Within DFT (r2SCAN), Ir on Al's site in wurtzite AlN (space group P63mc) (charge -1, 3 unpaired electrons) is found to have an Ir displacement from the ideal lattice site of 0.15 Å.